DFT results

Task: estimate the r2SCAN meta-GGA result for a (112)-oriented surface of CaCo₂GeN [Cmcm].
Answer: electron work function 3.94 eV

Task: estimate the r2SCAN meta-GGA result for the (201) surface of La2InGe2 [P4/mbm].
Answer: electron work function 3.35 eV

Q: What does r2SCAN meta-GGA give for a (114)-oriented surface of D023 MnPd₃ [I4/mmm]?
A: The electron work function is 4.76 eV.

Task: estimate the r2SCAN meta-GGA result for the (113) surface of YMg4Pd15 [P4/mmm].
Answer: electron work function 4.36 eV

Task: estimate the r2SCAN meta-GGA result for a (001)-oriented surface of Sc₃RuSi₃ [Pnma].
Answer: electron work function 3.54 eV

Task: estimate the r2SCAN meta-GGA result for the (001) surface of Mn2Fe [I4/mmm].
Answer: electron work function 3.78 eV

Q: What does r2SCAN meta-GGA give for a (110)-oriented surface of Y₃Cu [Pnma]?
A: The electron work function is 3.33 eV.

Q: What does r2SCAN meta-GGA give for a (210)-oriented surface of ZrP₂ [Pnma]?
A: The electron work function is 4.11 eV.

Task: estimate the r2SCAN meta-GGA result for a (100)-oriented surface of Mg₃Rh₅B₂ [P4/mbm].
Answer: electron work function 3.98 eV

Q: What does r2SCAN meta-GGA give for a (0001)-oriented surface of MnCo₃Ge₂ [P-3m1]?
A: The electron work function is 4.34 eV.

Q: What does r2SCAN meta-GGA give for a (210)-oriented surface of MgTaOs₂ [Fm-3m]?
A: The electron work function is 4.34 eV.

Q: What does r2SCAN meta-GGA give for the (116) surface of ScTi2Al5 [I4/mmm]?
A: The electron work function is 4.07 eV.

Task: estimate the r2SCAN meta-GGA result for the (111) surface of Th2NiC [Cmcm] (no spin).
Answer: electron work function 2.89 eV

Q: What does r2SCAN meta-GGA give for a (100)-oriented surface of Ti₅RhSb₂ [I4/mcm]?
A: The electron work function is 4.17 eV.

Task: estimate the r2SCAN meta-GGA result for a (101)-oriented surface of KCu₄S₃ [P4/mmm].
Answer: electron work function 3.93 eV

Q: What does r2SCAN meta-GGA give for a (11-20)-oriented surface of Zr₅ZnPb₃ [P6₃/mcm]?
A: The electron work function is 4.03 eV.